Simulation summary

Compound  Space group  Functional  Remark  E_f [eV atom⁻¹]
Li5NaS6  Amm2  DFT (PBE)  doubtful: it includes the strain energy of another functional's geometry  -0.88
AsNbPTa  Imm2  DFT (PBE)  -  -0.80
ZrSn3Se2S6  C2/m  r2SCAN meta-GGA  doubtful: it includes the strain energy of another functional's geometry  -0.73
MgN4Si2Zn  Pc  BLYP  -  -1.13